First-principles data

Crystal, System, Functional, Remark, log10 S at 400 °C (S being the uptake rate on bare Ge divided by that on SiO2)
clean p(2×2)-reconstructed Ge(100) surface with asymmetric dimers compared with amorphous SiO2 bearing 4.1 OH groups per nm², "initial uptake of PCl3 with no inhibitor, precursor supplied at 10 Pa", transition-state theory on HSE06-D3(BJ)//r2SCAN+rVV10 (no better than guessing on published processes), "r2SCAN+rVV10 missed its lab check on sticking probabilities; first steps on ideal surfaces, not a film's selectivity; one patch of a glass that a learned potential made; the slab has a lower form; this approach missed its lab check on selectivity; uptake on bare Ge may be too low", 10.9